With r²SCAN, we obtain for an O atom (bonded to 1 In, 1 Ga and 2 Zn; 3.15 Å from the defect) at an O vacancy holding one H (charge -1; as H on metal; the missing O was bonded to 2 In and 1 Ga; nearest metals In at 1.9 Å, Ga at 1.9 Å, In at 2.1 Å, Zn at 3.9 Å and Zn at 3.9 Å) in amorphous InGaZnO4 of low density (5.53 g/cm³) (remark: not checked against measurements; a learned potential made the glass; metals trap two of the electrons, and in HSE06 such forms are almost never as stable as charge +1; without the cell's charged background, about 0.2 eV higher per unit of positive charge; with the core hole its sign may differ) an initial-state O 1s core-level shift (CLS) from the mean O binding energy in the defect-free film of 0.08 eV and a defect-induced initial-state shift in the O 1s binding energy of the same atom of -0.19 eV.